DFT results

1. Au2 Ba1 Mg1 Zn1 (I-4m2): r²SCAN NN Au–Zn separation 2.71 angstrom, NN Mg–Au separation 2.71 angstrom, NN Ba–Au separation 3.45 angstrom